Calculated properties

net reaction Rh(CH$_2$CHCH$_2$)$_3$(g) + 9HCOOH(g) = Rh(s) + 18CO(g) + (33/2)H$_2$(g) / ωB97M-V with measured sublimation enthalpies (remark: this method missed its lab check) / heat of reaction at 298 K (ΔH): 12.59 eV
Si-centred dangling bond with O₂Si back-bonds near the interface of SiO$_2$ grown on Si(110), 1.4 Å into the amorphous SiO2 from interface 1, total charge 0, reaction: Si-H → bare Si + H in a nearby bond / HSE06 + transition-state theory with a kT/h prefactor (remark: one path at one site in one model; the bonds that change differ from those named; a lower spin state wasn't relaxed; this method missed its lab check) / log10 of the zero-point-energy-corrected forward reaction frequency in Hz (s⁻¹) at 125 °C: -26.9 / log10 of the zero-point-energy-corrected forward reaction frequency in Hz (s⁻¹) at 400 °C: -10.4 / common logarithm of the zero-point-corrected back-reaction rate in s⁻¹ at 125 °C: 3.5 / common logarithm of the zero-point-corrected back-reaction rate in s⁻¹ at 400 °C: 7.6
gaseous WH2Cl, name: chlorodihydridotungsten / B2GP-PLYP-D3(BJ)//ωB97X-D3(BJ) (remark: not checked against measurements) / IE_v: 8.53 eV / ionization energy (adiabatic): 8.36 eV / vertical EA: 1.02 eV / adiabatic EA: 1.47 eV / VDE of the anion: 2.04 eV
reaction Ta((CH3)3CN)(N(CH3)2)2(NH2)* → Ta((CH3)3CN)(N(CH3)2)2(NH)* + H* on N-terminated ε-TaN(10-11) / rev-vdW-DF2 (remark: this method puts whole depositions too far uphill) / reaction energy with each species adsorbed separately: -1.03 eV
amorphous InGaZnO4 of low density (4.75 g/cm³), Ga atom (neighbours O at 1.86, 1.89, 1.92, 1.97 and 2.05 Å; nearest metal Ga at 2.75 Å; 4.2 Å from the defect) at interstitial H (charge 0; as H on metal; nearest metals Zn at 1.6 Å, Ga at 3.5 Å, Ga at 4.1 Å, Ga at 4.2 Å and In at 4.4 Å) / r2SCAN meta-GGA (remark: a learned potential made the glass; this method's Ga and In couplings were 30 to 70% too small in two measured radicals; the isotropic part lacks core polarization; this form is never the stable one in HSE06) / isotropic hyperfine parameter for ⁶⁹Ga: -29.9 MHz / ⁶⁹Ga hyperfine tensor eigenvalue closest to zero: -28.2 MHz / intermediate-magnitude principal component of the gallium-69 hyperfine interaction: -30.6 MHz / ⁶⁹Ga hyperfine tensor eigenvalue of greatest magnitude: -31.0 MHz
loss of one H atom from adsorbed CH$_2$CH(CH)O to the Mo(321) surface, leaving CH$_2$CH(C)O* and H* / rev-vdW-DF2 (remark: not checked against measurements) / reaction energy with each species adsorbed separately: -0.68 eV
hydrogenated amorphous carbon (a-C:H) with 36% H (modelled as C96H54), one Xe atom, at one cell's lowest site, centred 2.79 Å from the nearest atom of the undisturbed glass, closest contact Xe to H 2.85 Å / r²SCAN on r²SCAN+rVV10 geometries (remark: not checked against measurements; the glass is a bond-switching model) / dissolution energy (referenced to the free gas, negative if favorable): 0.06 eV
amorphous Al2O3 with 7.2 OH per nm², reaction PCl3 → PCl2* + Cl*, 1.11 nm² cell / rev-vdW-DF2//r²SCAN+rVV10 (remark: r2SCAN+rVV10 missed its lab check on barriers; a lower path may exist; includes a surface proton's move; one patch of a glass that a learned potential made; the slab has a lower form) / activation barrier from the adsorbed state: 0.95 eV
VSi2 (space group P6222), free-standing 0.48 nm diameter [0001] nanowire, 9 atoms per repeat, as V3Si6, 300 K, current along the wire / RPBE on rescaled r²SCAN geometries (remark: not checked against measurements; partly reconstructed from the ideal cut; functionals differ widely on its moments) / ballistic quantum conductance at ΔE$_F$ = -0.2 eV: 1.08 G₀ / ballistic quantum conductance at ΔE$_F$ = -0.1 eV: 1.00 G₀ / ballistic quantum conductance at ΔE$_F$ = +0.1 eV: 1.15 G₀ / ballistic quantum conductance at ΔE$_F$ = +0.2 eV: 2.21 G₀
uncharged aqueous species [Sc(HO$_2$)$_3$(H$_2$O)$_3$], distorted dodecahedral, singlet, ligand bound by 3 O and 2 OH, protonated at O and coordinated O ×2; ligand, in any protonation state: peroxide / ωB97M-V/SMD//B3LYP-D4 with no outer waters / net atomic charge of scandium from intrinsic atomic orbitals: 1.33 e / avg. IAO charge on a bound HO$_2$ ligand: -0.58 e / average IAO charge per water ligand: 0.13 e / IAO partial charge of the most positively charged hydrogen atom: 0.431 e
α-cristobalite SiO2(101) with 4.9 single silanols per nm², surface O atom (bonded to H and Si, and to Hf of the adsorbate; level with the adsorbate-free surface's top heavy atom) beside the adsorbed product of the step Hf-O-H* + GaMe3 → Hf-O-GaMe2* + CH4 (earlier: HfCl4 binds at O-H and loses Cl as HCl, then H2O replaces the grafted group's Cl with OH, releasing HCl (three times)), coverage 0.61 per nm² / PBEsol ΔSCF on r²SCAN+rVV10 geometries (remark: its lab check passed, but had no case like this; the product may have lower forms) / O 1s binding energy (referenced to the vacuum level of the adsorbate-free surface, calibrated to one measured line): 539.56 eV / O 1s chemical shift referenced to the substrate's own O 1s line: 1.62 eV
amorphous oxide with a metal composition of In:Ga:Zn = 4:2:3, In atom (bonded to 5 O; 3.95 Å from the defect) at an O vacancy (charge +2; the missing O was bonded to 2 In, 1 Ga and 1 Zn; nearest metals In at 2.0 Å, Zn at 2.3 Å, Ga at 2.3 Å, In at 2.7 Å and In at 3.4 Å) / r2SCAN meta-GGA (remark: such values missed their lab check, which had only other elements; a learned potential made the glass; the structure isn't a minimum in HSE06) / ¹¹⁵In NQCC (C_Q): 196 MHz / asymmetry parameter of the nuclear quadrupole interaction: 0.21
outward hopping of atomic O at the Cu(110) facet, areal density 1.8 O atoms/nm², from the strongest binding site no more than 2.15 Å below the surface to the strongest one on it / rev-vdW-DF2 / energy barrier for the entire pathway, neglecting zero-point vibrational energy: 0.39 eV / ZPE-corrected barrier minus uncorrected barrier: -0.02 eV / pre-exponential factor at 300 °C: 6.5e+12 s⁻¹
Si(100)-(2×1) with two H atoms per dimer, one at each end, Ga atom (in C2H6Ga; bonded to 2 C, and to Si of the surface) of reacted GaMe3 (split into C2H6Ga (on Si) and CH3 (on Si)), surface coverage 0.85 nm⁻² / PBEsol ΔSCF on r²SCAN+rVV10 geometries (remark: its lab check passed, but had no case like this; its calibration, in a metal, may not carry over; other products may be lower) / Ga 2p3/2 binding energy (referenced to the vacuum level of the adsorbate-free surface, calibrated to one measured line): 1121.83 eV
fcc Rh(111)/hcp Re(0001)/fcc Rh(111) junction with 4 atomic layers of Re, bottom to top, strain up to 1.7%, close-packed rows parallel, leads aligned / RPBE (remark: the same calculation in r2SCAN missed its lab check; an idealized interface; a lower structure may exist) / adhesion energy between the rhenium layer and the upper rhodium: 4.83 J m⁻²
gas-phase dissociation SbH2(SMe)⁻ → SbH(SMe)⁻ + H / ωB97M-V//ωB97X-D3(BJ) (remark: not checked against measurements) / dissociation energy D_0: 1.45 eV
Si-Si bond cleavage in Si(SiH$_3$)F$_2$-SiH$_3$ (a cluster model of silicon) by HF in aqueous solution, associative pathway, 6 additional explicit waters, etchant concentration 1 mol/L / PBE0-D3(BJ)/SMD//B3LYP-D4 (remark: this method missed its lab check) / ΔG$_{RC}$ relative to isolated reactants (T = 25 °C): 32.2 kJ mol⁻¹ / activation free energy from the separated reactants to the first transition state (Si–F bond formation) at 25 °C: 34.3 kJ mol⁻¹ / relative Gibbs energy of intermediate 1 (adduct, 25 °C, separated reactants = 0): 11.7 kJ mol⁻¹ / Gibbs free energy of TS2 (Si–Si bond cleavage) relative to the separated reactants at 25 °C: 86.2 kJ mol⁻¹ / Gibbs free energy change at 25 °C from the separated reactants to the second intermediate, with the bond broken and a new group bonded to the central atom: 80.6 kJ mol⁻¹ / ΔG$_{PC}$ relative to isolated reactants (T = 25 °C): -86.9 kJ mol⁻¹
the gas-phase ion-pair formation e⁻ + SiMe3(NHtBu) → SiMe3⁻ + NHtBu⁺ (rearranged) + e⁻ / B2GP-PLYP-D3(BJ)//ωB97X-D3(BJ) (remark: not checked against measurements) / thermochemical threshold E$_{th}$(0 K): 8.48 eV
Si–O bond-breaking reaction of water with SiF$_3$-OSi(OH)$_3$ (a cluster mimicking SiO$_2$) promoted by aqueous ethane-1,2-diamine, associative pathway, 3 additional explicit waters, etchant concentration 1 mol/L / PBE0-D3(BJ)/SMD//B3LYP-D4 (remark: this method missed its lab check) / Gibbs energy ΔG at 25 °C of the third intermediate (an adduct) referenced to infinitely separated reactants: -48.7 kJ mol⁻¹ / ΔG‡ of TS4 measured from the separated reactants at 25 °C (Si–O scission and H transfer): -18.7 kJ mol⁻¹ / ΔG$_{PC}$ relative to isolated reactants (T = 25 °C): -58.3 kJ mol⁻¹
clean TiN(100), reaction BuCHCH2 → C6H11* + H* (by C-H scission, with the H going to the surface's N; BuCHCH2 = 1-hexene), in-plane cell area 1.16 nm² / RPBE//r²SCAN+rVV10 (remark: r2SCAN+rVV10 missed its lab check on barriers) / apparent barrier (transition state vs. separated reactants): 1.87 eV
Pt-Pb-Bi compound PtPb$_3$Bi (space group P4$_2$/mnm, no. 136), after r2SCAN structural relaxation / HSE06 + Boltzmann transport with a constant mean free path (remark: the same calculation in r2SCAN missed its lab check; without dispersion, so weakly bound layers or chains may lie too far apart; the mean Hall coefficient's sign depends on the scattering that is assumed) / 295 K ordinary Hall coeff. (low field, B along a, − for electrons, + for holes): 1.40 ×10⁻¹⁰ m³/C / R$_H$ (ordinary, B → 0, B ∥ c, T = 295 K, negative if electron-like): -3.83 ×10⁻¹⁰ m³/C / ordinary Hall coefficient R$_0$ in the weak-field limit at 295 K, averaged over directions (negative for electron-like carriers): -0.344 ×10⁻¹⁰ m³/C
gas-phase NH$_3$ activation by RhCl(CO)$_2$ through oxidative addition to yield RhH(NH$_2$)Cl(CO)$_2$ / PW6B95-D3(BJ)//ωB97X-D3(BJ) (remark: the same calculation in ωB97M-V missed its lab check on activation energies) / ΔH‡(298 K) relative to separated reactants on the singlet surface: 60.9 kJ mol⁻¹
amorphous In-Ga-Zn oxide (In:Ga:Zn = 1:1:2), In atom (bonded to 5 O at 2.06 to 2.29 Å), defect-free, quenched sample 2 / HSE06 on r²SCAN geometries (remark: such values missed their lab check, which had only other elements; a learned potential made the glass) / ¹¹⁵In NQCC (C_Q): -199 MHz
InP (F-43m) with Be on 3.12% of the In sites (6.1×10²⁰ cm⁻³), periodic array of neutral dopants, at the undoped r2SCAN+rVV10 lattice, no spin-orbit coupling / HSE06 on r²SCAN geometries (remark: this method missed its lab check) / theoretical change in the gap between the host-like VBM and CBM on doping: -0.011 eV